First-principles data

| crystal | symmetry | case | measured | functional | remark | result |
|---|---|---|---|---|---|---|
| (1 0 0)-oriented NaAlGe surface | P4/nmm | 10.5 Å thick film | - | SCAN | doubtful: it includes the strain energy of another functional's geometry | surface energy σ 0.65 J m-2 |
| (0 0 1)-oriented CaGe surface | Cmcm | 3.9 Å thick film | - | r2SCAN | - | vacuum work function 2.88 eV |
| HfZrC2 | R-3m | neutral Hf vacancy, 28-atom cell | - | r2SCAN+D3(BJ)+SOC | - | DOS near EF (about ±0.4 eV) 0.285 states/eV per atom |
| InB₂N₃ | R3̄c | sheet, 3 ML | - | LDA | - | electron affinity χ 3.82 eV |
| (1 0 0)-oriented LaPd₂Sb₂ surface | P4/nmm | 4.6 Å thick film | - | PET-OMat-S (machine-learned potential) | - | surface energy σ 0.59 J m-2 |
| ordered Ba₀.₅Sr₀.₅TiO₃ | R3m | - | - | PBEsol | - | average volume per atom 12.3 Å3/atom |
| (1 0 0)-oriented baddeleyite TiO₂ surface | - | 14.1 Å thick film | bulk TiO2 (phase not stated): band gap 3.03 eV (0 K) | PBEsol | - | computed Eg 2.28 eV |
| FeCo₃Ni₄B₄ | Amm2 | - | - | vdW-DF-cx | - | total magnetic moment per atom 0.38 μ_B/atom |